DFT results

## monoclinic SiGe (space group Cm, monoclinic), uniaxial strain ∥ [100]: +3%
RPBE results
calculated smallest valence-to-conduction band gap at the same k-point: 0.246 eV